| crystal | space group | case | functional | remark | result |
|---|---|---|---|---|---|
| PrCuO₂ | R-3m | (11-20) facet, thickness t = 3.7 Å | PBE | - | surface formation energy 0.58 J m⁻² |
| Cu2O | Pn-3m | Cd substituting for Cu, 1 in 16 | PBEsol | - | substitution energy E_sub 0.39 eV |
| SnSi₃Ge₄ | P-43m | - | r2SCAN0 | - | calculated largest energy gap near the Fermi level 1.577 eV; calculated energy gap between occupied and unoccupied states 1.577 eV |
| MgCdPb₂O₄ | I4mm | - | rVV10 | doubtful: the gap is so narrow that the bands may be inverted | effective mass of electrons 0.31 m_e |